Computed values

We ran DFT (r2SCAN) on the 9 O atoms (those within 4 Å of the defect) at an O vacancy holding one H (charge -1; as H on metal; the missing O was bonded to 1 Ga and 2 Zn; nearest metals Ga at 1.8 Å, Zn at 2.3 Å, Zn at 2.7 Å, In at 3.1 Å and Ga at 3.8 Å) in amorphous InGaZnO4 of low density (4.75 g/cm³) (remark: not checked against measurements; a learned potential made the glass; metals trap two of the electrons, and in HSE06 such forms are almost never as stable as charge +1; without the cell's charged background, about 0.2 eV higher per unit of positive charge) and found that its mean initial-state O 1s binding-energy shift (relative to the same atoms without the defect) is -0.03 eV.
We ran DFT (r2SCAN) on the 11 O atoms (those within 4 Å of the defect) at interstitial H (charge -1; as H on metal; nearest metals Ga at 1.5 Å, Ga at 2.7 Å, Ga at 2.9 Å, Ga at 3.1 Å and Ga at 3.4 Å) in glassy Ga2O3 (remark: not checked against measurements; a learned potential made the glass; usually not the lowest form at this charge; without the cell's charged background, about 0.2 eV higher per unit of positive charge) and found that its mean initial-state O 1s binding-energy shift (relative to the same atoms without the defect) is -0.13 eV.
We ran DFT (r2SCAN) on the 14 O atoms (those within 4 Å of the defect) at an O vacancy holding one H (charge +1; as H on metal; the missing O was bonded to 2 In, 1 Ga and 1 Zn; nearest metals In at 2.1 Å, Ga at 2.1 Å, In at 2.2 Å, Zn at 2.4 Å and Zn at 3.4 Å) in amorphous In-Ga-Zn-O (In:Ga:Zn = 4:1:1) (remark: not checked against measurements; a learned potential made the glass; without the cell's charged background, about 0.2 eV higher per unit of positive charge) and found that its mean initial-state O 1s binding-energy shift (relative to the same atoms without the defect) is 0.27 eV.
When the model's 2 O atoms bonded to two Al in the amorphous Al2O3 in a stack of Al2O3-covered GaN(0001) is calculated with PBEsol on HSE06 geometries (remark: atoms' shifts narrowly missed their lab check; one small model of the interface; the glass has partly ordered), the mean initial-state O 1s binding-energy shift (relative to the mean line inside the amorphous Al2O3) is -0.81 eV, the lowest initial-state O 1s binding-energy shift (relative to the mean line inside the amorphous Al2O3) is -1.04 eV and the highest initial-state O 1s binding-energy shift (relative to the mean line inside the amorphous Al2O3) is -0.58 eV.
When the model's 51 O atoms bonded to three Hf in the amorphous HfO2 in a stack of TiN(001)–amorphous HfO2–TiN(001) junction with O added at an areal density of 5.2 nm⁻² is calculated with PBEsol on r2SCAN geometries (remark: atoms' shifts narrowly missed their lab check; one small model of the interface; the stack has a lower, rebuilt form; the shift's zero is unsure by a few tenths of an eV), the mean initial-state O 1s binding-energy shift (relative to the mean line 3 to 5.5 Å from the metal in the amorphous HfO2) is -0.12 eV, the lowest initial-state O 1s binding-energy shift (relative to the mean line 3 to 5.5 Å from the metal in the amorphous HfO2) is -0.88 eV and the highest initial-state O 1s binding-energy shift (relative to the mean line 3 to 5.5 Å from the metal in the amorphous HfO2) is 0.43 eV.
We ran DFT (r2SCAN) on the 12 non-hydroxyl O atoms (those within 4 Å of the defect) at interstitial H (charge +1; as a hydroxyl; nearest metals In at 2.3 Å, Zn at 2.5 Å, In at 2.6 Å, Zn at 3.0 Å and In at 3.1 Å) in amorphous In-Ga-Zn-O (In:Ga:Zn = 2:1:3) (remark: not checked against measurements; a learned potential made the glass; without the cell's charged background, about 0.2 eV higher per unit of positive charge) and found that its mean initial-state O 1s binding-energy shift (relative to the same atoms without the defect) is 0.11 eV.
When the model's 2 O atoms bonded to one Hf and one In in the amorphous HfO2 in a stack of HfO2/In-terminated InAs(001) is calculated with PBEsol on HSE06 geometries (remark: atoms' shifts narrowly missed their lab check; one small model of the interface), the mean initial-state O 1s binding-energy shift (relative to the mean line inside the amorphous HfO2) is -0.62 eV, the lowest initial-state O 1s binding-energy shift (relative to the mean line inside the amorphous HfO2) is -0.71 eV and the highest initial-state O 1s binding-energy shift (relative to the mean line inside the amorphous HfO2) is -0.53 eV.
We ran DFT (r2SCAN) on the 14 non-hydroxyl O atoms (those within 4 Å of the defect) at interstitial H (charge -1; as a hydroxyl; nearest metals In at 2.6 Å, In at 2.7 Å, In at 2.8 Å, In at 2.9 Å and In at 3.1 Å) in a-InGaO (In:Ga = 3:1) (remark: not checked against measurements; a learned potential made the glass; it may ionize in a larger cell; metals trap two of the electrons, and in HSE06 such forms are almost never as stable as charge +1; without the cell's charged background, about 0.2 eV higher per unit of positive charge) and found that its mean initial-state O 1s binding-energy shift (relative to the same atoms without the defect) is -0.05 eV.
When the model's 15 O atoms bonded to four Al in the amorphous Al2O3 in a stack of monolayer MoS2 capped with amorphous Al2O3 is calculated with PBEsol on HSE06+D3(BJ) geometries (remark: atoms' shifts narrowly missed their lab check; one small model of the interface), the mean initial-state O 1s binding-energy shift (relative to the mean line inside the amorphous Al2O3) is 0.36 eV, the lowest initial-state O 1s binding-energy shift (relative to the mean line inside the amorphous Al2O3) is -0.05 eV and the highest initial-state O 1s binding-energy shift (relative to the mean line inside the amorphous Al2O3) is 0.75 eV.
We ran PBEsol on HSE06 geometries on the model's 3 O atoms bonded to two Hf and one Si in the amorphous SiO2 on the channel's upper face in a stack of HfO2/SiO2 on Si0.75Ge0.25(001) strained to Si (remark: atoms' shifts narrowly missed their lab check; one small model of the interface; the alloy is an ordered stand-in) and found that its mean initial-state O 1s binding-energy shift (relative to the mean line inside the amorphous SiO2 on the channel's upper face) is 0.11 eV, its lowest initial-state O 1s binding-energy shift (relative to the mean line inside the amorphous SiO2 on the channel's upper face) is -0.08 eV and its highest initial-state O 1s binding-energy shift (relative to the mean line inside the amorphous SiO2 on the channel's upper face) is 0.38 eV.
When the 17 O atoms (those within 4 Å of the defect) at an O vacancy holding two H (charge 0; as two H on metals; the missing O was bonded to 4 In; nearest metals In at 2.1 Å, In at 2.2 Å, In at 2.3 Å, In at 2.3 Å and In at 3.4 Å) in amorphous In-Ga-Zn-O (In:Ga:Zn = 10:1:1) is calculated with DFT (r2SCAN) (remark: not checked against measurements; a learned potential made the glass), the mean initial-state O 1s binding-energy shift (relative to the same atoms without the defect) is 0.02 eV.
We ran DFT (r2SCAN) on the 108 O atoms in a-InGaO (In:Ga = 1:5) (quenched, defect-free, sample ID 1) (remark: not checked against measurements; a learned potential made the glass) and found that its mean initial-state O 1s binding-energy shift (of the 50 bonded to 3 Ga, relative to the mean of all) is 0.03 eV, its mean initial-state O 1s binding-energy shift (of the 4 bonded to 4 Ga, relative to the mean of all) is 0.22 eV, its mean initial-state O 1s binding-energy shift (of the 4 bonded to 2 In and 1 Ga, relative to the mean of all) is -0.29 eV, its mean initial-state O 1s binding-energy shift (of the 7 bonded to 2 In and 2 Ga, relative to the mean of all) is 0.06 eV, its mean initial-state O 1s binding-energy shift (of the 36 bonded to 1 In and 2 Ga, relative to the mean of all) is -0.06 eV and its mean initial-state O 1s binding-energy shift (of the 5 bonded to 1 In and 3 Ga, relative to the mean of all) is 0.25 eV.
When the 15 O atoms (those within 4 Å of the defect) at an O vacancy holding one H (charge -1; as H on metal; the missing O was bonded to 4 In; nearest metals In at 1.9 Å, In at 2.0 Å, In at 2.3 Å, In at 2.3 Å and Ga at 3.5 Å) in amorphous In-Ga-Zn-O (In:Ga:Zn = 3:1:2) is calculated with DFT (r2SCAN) (remark: not checked against measurements; a learned potential made the glass; metals trap two of the electrons, and in HSE06 such forms are almost never as stable as charge +1; without the cell's charged background, about 0.2 eV higher per unit of positive charge), the mean initial-state O 1s binding-energy shift (relative to the same atoms without the defect) is -0.14 eV.
When the 11 non-hydroxyl O atoms (those within 4 Å of the defect) at interstitial H (charge -1; as a hydroxyl; nearest metals Ga at 2.4 Å, Zn at 2.6 Å, In at 2.9 Å, Zn at 3.0 Å and Zn at 3.0 Å) in amorphous In-Ga-Zn-O (In:Ga:Zn = 1:3:2) is calculated with DFT (r2SCAN) (remark: not checked against measurements; a learned potential made the glass; metals trap two of the electrons, and in HSE06 such forms are almost never as stable as charge +1; includes a lasting rearrangement of the glass; without the cell's charged background, about 0.2 eV higher per unit of positive charge), the mean initial-state O 1s binding-energy shift (relative to the same atoms without the defect) is -0.16 eV.
We ran DFT (r2SCAN) on the 12 O atoms (those within 4 Å of the defect) at an O vacancy (charge 0; the missing O was bonded to 2 In and 1 Ga; nearest metals In at 2.2 Å, In at 2.3 Å, Ga at 2.9 Å, In at 3.0 Å and Zn at 3.4 Å) in amorphous In-Ga-Zn-O (In:Ga:Zn = 2:3:1) (remark: not checked against measurements; a learned potential made the glass; it may ionize in a larger cell) and found that its mean initial-state O 1s binding-energy shift (relative to the same atoms without the defect) is 0.05 eV.
When the 11 non-hydroxyl O atoms (those within 4 Å of the defect) at interstitial H (charge +1; as a hydroxyl; nearest metals In at 2.6 Å, In at 2.6 Å, In at 2.7 Å, In at 2.8 Å and In at 2.8 Å) in a-InZnO (In:Zn = 1:1) is calculated with DFT (r2SCAN) (remark: not checked against measurements; a learned potential made the glass; includes a lasting rearrangement of the glass; without the cell's charged background, about 0.2 eV higher per unit of positive charge), the mean initial-state O 1s binding-energy shift (relative to the same atoms without the defect) is -0.03 eV.
When the model's 5 O atoms bonded to four Al in the amorphous Al2O3 in a stack of amorphous Al2O3 on cubic bixbyite In2O3(001) is calculated with PBEsol on HSE06 geometries (remark: atoms' shifts narrowly missed their lab check; one small model of the interface; includes this model's interface dipole), the mean initial-state O 1s binding-energy shift (relative to the mean line inside the bixbyite In2O3) is -0.12 eV, the lowest initial-state O 1s binding-energy shift (relative to the mean line inside the bixbyite In2O3) is -0.53 eV and the highest initial-state O 1s binding-energy shift (relative to the mean line inside the bixbyite In2O3) is 0.76 eV.
We ran DFT (r2SCAN) on the 12 O atoms (those within 4 Å of the defect) at an O vacancy (charge 0; the missing O was bonded to 2 In and 2 Ga; nearest metals In at 2.1 Å, In at 2.1 Å, Ga at 2.1 Å, Ga at 2.4 Å and In at 3.5 Å) in amorphous In-Ga-Zn-O (In:Ga:Zn = 3:2:1) (remark: not checked against measurements; a learned potential made the glass) and found that its mean initial-state O 1s binding-energy shift (relative to the same atoms without the defect) is 0.00 eV.
We ran PBEsol on HSE06 geometries on the model's 6 O atoms bonded to two In, one Ga and one Zn in the amorphous In3GaZn2O8 in a stack of amorphous Al2O3 on an amorphous In3GaZn2O8 substrate (remark: atoms' shifts narrowly missed their lab check; one small model of the interface) and found that its mean initial-state O 1s binding-energy shift (relative to the mean line inside the amorphous In3GaZn2O8) is 0.26 eV, its lowest initial-state O 1s binding-energy shift (relative to the mean line inside the amorphous In3GaZn2O8) is -0.04 eV and its highest initial-state O 1s binding-energy shift (relative to the mean line inside the amorphous In3GaZn2O8) is 0.66 eV.
We ran DFT (r2SCAN) on the 12 non-hydroxyl O atoms (those within 4 Å of the defect) at interstitial H (charge -1; as a hydroxyl; nearest metals In at 2.6 Å, Ga at 2.6 Å, In at 2.6 Å, Ga at 2.9 Å and Ga at 3.3 Å) in amorphous In-Ga-Zn-O (In:Ga:Zn = 1:2:1) (remark: not checked against measurements; a learned potential made the glass; metals trap two of the electrons, and in HSE06 such forms are almost never as stable as charge +1; includes a lasting rearrangement of the glass; without the cell's charged background, about 0.2 eV higher per unit of positive charge) and found that its mean initial-state O 1s binding-energy shift (relative to the same atoms without the defect) is -0.06 eV.
We ran DFT (r2SCAN) on the 10 non-hydroxyl O atoms (those within 4 Å of the defect) at interstitial H (charge -1; as a hydroxyl; nearest metals In at 2.4 Å, In at 2.5 Å, In at 2.6 Å, In at 2.8 Å and In at 3.1 Å) in glassy In2O3 (remark: not checked against measurements; a learned potential made the glass; the structure isn't a minimum in HSE06; metals trap two of the electrons, and in HSE06 such forms are almost never as stable as charge +1; includes a lasting rearrangement of the glass; without the cell's charged background, about 0.2 eV higher per unit of positive charge) and found that its mean initial-state O 1s binding-energy shift (relative to the same atoms without the defect) is 0.05 eV.
When the model's 21 O atoms bonded to two Si in the amorphous SiO2 on the channel's upper face in a stack of HfO2/SiO2/Si(110) is calculated with PBEsol on HSE06 geometries (remark: atoms' shifts narrowly missed their lab check; one small model of the interface), the mean initial-state O 1s binding-energy shift (relative to the mean line inside the amorphous SiO2 on the channel's upper face) is -0.01 eV, the lowest initial-state O 1s binding-energy shift (relative to the mean line inside the amorphous SiO2 on the channel's upper face) is -0.43 eV and the highest initial-state O 1s binding-energy shift (relative to the mean line inside the amorphous SiO2 on the channel's upper face) is 0.44 eV.
We ran DFT (r2SCAN) on the 13 non-hydroxyl O atoms (those within 4 Å of the defect) at interstitial H (charge +1; as a hydroxyl; nearest metals Ga at 2.4 Å, In at 2.7 Å, In at 2.8 Å, Ga at 3.1 Å and Ga at 3.3 Å) in a-InGaO (In:Ga = 1:1) (remark: not checked against measurements; a learned potential made the glass; without the cell's charged background, about 0.2 eV higher per unit of positive charge) and found that its mean initial-state O 1s binding-energy shift (relative to the same atoms without the defect) is 0.08 eV.
When the 11 non-hydroxyl O atoms (those within 4 Å of the defect) at interstitial H (charge +1; as a hydroxyl; nearest metals In at 2.3 Å, In at 2.5 Å, In at 2.6 Å, Ga at 2.6 Å and In at 3.2 Å) in amorphous In-Ga-Zn oxide (In:Ga:Zn = 5:1:3) is calculated with DFT (r2SCAN) (remark: not checked against measurements; a learned potential made the glass; without the cell's charged background, about 0.2 eV higher per unit of positive charge), the mean initial-state O 1s binding-energy shift (relative to the same atoms without the defect) is 0.15 eV.
When the model's 2 O atoms bonded to two Al in the amorphous Al2O3 in a stack of amorphous Al2O3 on an amorphous InGa3Zn2O8 substrate is calculated with PBEsol on HSE06 geometries (remark: atoms' shifts narrowly missed their lab check; one small model of the interface; includes this model's interface dipole), the mean initial-state O 1s binding-energy shift (relative to the mean line inside the amorphous InGa3Zn2O8) is -1.96 eV, the lowest initial-state O 1s binding-energy shift (relative to the mean line inside the amorphous InGa3Zn2O8) is -2.00 eV and the highest initial-state O 1s binding-energy shift (relative to the mean line inside the amorphous InGa3Zn2O8) is -1.92 eV.
When the model's 6 O atoms bonded to three Hf and one In in the amorphous HfO2 in a stack of amorphous HfO2 on an amorphous In2O3 substrate is calculated with PBEsol on HSE06 geometries (remark: atoms' shifts narrowly missed their lab check; one small model of the interface; includes this model's interface dipole), the mean initial-state O 1s binding-energy shift (relative to the mean line inside the amorphous In2O3) is -0.30 eV, the lowest initial-state O 1s binding-energy shift (relative to the mean line inside the amorphous In2O3) is -0.65 eV and the highest initial-state O 1s binding-energy shift (relative to the mean line inside the amorphous In2O3) is -0.15 eV.
We ran DFT (r2SCAN) on the 12 O atoms (those within 4 Å of the defect) at an O vacancy (charge 0; the missing O was bonded to 1 In and 3 Zn; nearest metals In at 1.3 Å, Zn at 1.7 Å, Zn at 2.4 Å, Zn at 2.6 Å and Zn at 3.5 Å) in amorphous In-Zn oxide (In:Zn = 1:2) (remark: not checked against measurements; a learned potential made the glass) and found that its mean initial-state O 1s binding-energy shift (relative to the same atoms without the defect) is 0.06 eV.
We ran DFT (r2SCAN) on the 12 O atoms (those within 4 Å of the defect) at an O vacancy (charge 0; the missing O was bonded to 1 In, 2 Ga and 1 Zn; nearest metals Ga at 1.7 Å, Ga at 1.7 Å, Zn at 1.8 Å, In at 2.7 Å and Ga at 3.2 Å) in amorphous In-Ga-Zn-O (In:Ga:Zn = 1:3:6) (remark: not checked against measurements; a learned potential made the glass) and found that its mean initial-state O 1s binding-energy shift (relative to the same atoms without the defect) is 0.04 eV.
When the 12 O atoms (those within 4 Å of the defect) at interstitial H (charge -1; as H on metal; nearest metals Ga at 1.7 Å, Zn at 1.7 Å, In at 3.0 Å, Ga at 3.0 Å and In at 3.2 Å) in amorphous In-Ga-Zn oxide (In:Ga:Zn = 2:2:1) is calculated with DFT (r2SCAN) (remark: not checked against measurements; a learned potential made the glass; usually not the lowest form at this charge; includes a lasting rearrangement of the glass; without the cell's charged background, about 0.2 eV higher per unit of positive charge), the mean initial-state O 1s binding-energy shift (relative to the same atoms without the defect) is -0.02 eV.
When the model's 12 O atoms bonded to two Hf and one Pt in the monoclinic HfO2(010) in a stack of monoclinic HfO2(010) between Pt(111) electrodes is calculated with PBEsol on r2SCAN geometries (remark: atoms' shifts narrowly missed their lab check; one small model of the interface; the shift's zero is unsure by a few tenths of an eV), the mean initial-state O 1s binding-energy shift (relative to the mean line 3 to 5.5 Å from the metal in the monoclinic HfO2(010)) is 0.20 eV, the lowest initial-state O 1s binding-energy shift (relative to the mean line 3 to 5.5 Å from the metal in the monoclinic HfO2(010)) is 0.08 eV and the highest initial-state O 1s binding-energy shift (relative to the mean line 3 to 5.5 Å from the metal in the monoclinic HfO2(010)) is 0.35 eV.
We ran DFT (r2SCAN) on the 21 non-hydroxyl O atoms (those within 4 Å of the defect) at an O vacancy holding two H (charge +2; as one H on metal and a hydroxyl; the missing O was bonded to 4 In; nearest metals In at 2.1 Å, In at 2.3 Å, In at 2.6 Å, In at 2.6 Å and In at 3.3 Å) in amorphous In-Ga-Zn oxide (In:Ga:Zn = 4:2:3) (remark: not checked against measurements; a learned potential made the glass; without the cell's charged background, about 0.2 eV higher per unit of positive charge) and found that its mean initial-state O 1s binding-energy shift (relative to the same atoms without the defect) is 0.17 eV.
We ran DFT (r2SCAN) on the 12 O atoms (those within 4 Å of the defect) at interstitial H (charge -1; as H on metal; nearest metals Zn at 1.6 Å, Zn at 1.7 Å, Zn at 3.2 Å, Zn at 3.2 Å and Zn at 3.2 Å) in amorphous Ga-Zn oxide (Ga:Zn = 1:5) (remark: not checked against measurements; a learned potential made the glass; usually not the lowest form at this charge; without the cell's charged background, about 0.2 eV higher per unit of positive charge) and found that its mean initial-state O 1s binding-energy shift (relative to the same atoms without the defect) is -0.20 eV.